| compound | space group | method | bulk elastic modulus [GPa] |
|---|---|---|---|
| intermetallic Ir3SnPb2 | R32 | PET-OMAD-S (machine-learned potential) | 143 |
| ReMoB2 | Amm2 | DFT (PBEsol) | 349 |